Calculated properties

| Crystal | Case | Functional | Remark | Initial-state O 1s binding-energy shift (relative to its element's mean in the defect-free film) [eV] | Initial-state O 1s binding-energy shift (relative to the same atom without the defect) [eV] |
|---|---|---|---|---|---|
| amorphous In-Ga-O with In:Ga = 1:1 | O atom (bonded to 2 In and 1 Ga; 2.95 Å from the defect) at an O vacancy (charge 0; the missing O was bonded to 3 In and 1 Ga; nearest metals In at 1.7 Å, Ga at 1.8 Å, In at 2.2 Å, In at 2.6 Å and Ga at 3.0 Å) | r²SCAN | not checked against measurements; a learned potential made the glass; with the core hole its sign may differ | -0.31 | -0.14 |